DFT results

DFT (r2SCAN) predicts that AgPd(SO4)2 [C2/m] has a formation energy of -1.0 eV per atom.